{"compound": "ordered W0.5Mo0.5S2", "space_group": "Pmma", "method": "rev-vdW-DF2", "relative energy vs. the P-6m2 ordering with 0% heteroatomic pairs [meV per atom]": -2.225}
{"compound": "Cs2Zn2SbP", "space_group": "Pmma", "method": "DFT-PBEsol", "relative energy vs. the P-6m2 ordering with 0% heteroatomic pairs [meV per atom]": -37.36}
{"compound": "Ba2Cu2BiAs", "space_group": "Pmmn", "method": "PET-MAD-S 1.6 (machine-learned potential)", "relative energy vs. the P-6m2 ordering with 0% heteroatomic pairs [meV per atom]": -15.16}